formula; symmetry; system; functional; density of states within about 0.2 eV of the Fermi energy [states/eV per atom]
V2Ru; P-3m1; (10-11) surface, 10.7 Å film; r2SCAN+D3(BJ); 0.857